First-principles data

Crystal & Space group & Method & Formation energy [eV/atom] \\
\hline
Cs$_2$Hg$_3$I$_8$·H$_2$O & Cm, #8 & r2SCAN+rVV10 & -0.85 \\
LuBi(BO$_3$)$_2$ & P2$_1$/m, #11 & DFT (r2SCAN) & -2.60 \\
BaGa2GeTe6 & P1 & HSEsol & -0.64 \\
Sr$_3$CoPdO$_5$ & C2/c, #15 & r2SCAN+U & -2.27 \\
MnRhF$_6$ & P$\bar{1}$, #2 & r2SCAN+U & -2.27 \\
BaBeSi$_2$Te$_6$ & P1, #1 & HSEsol & -0.57 \\
PH4Cl5 & Cm & r2SCAN+D4 & -0.56 \\
Nb$_2$B$_3$ & P4/mbm, #127 & DFT-PBE & 0.38 \\